Calculated properties

- tetragonal Na2TiWO6 [P4mm]: r2SCAN nearest neighbours (Ti–O) 1.75 Å, nearest neighbours (W–O) 1.81 Å, nearest neighbours (Na–O) 2.55 Å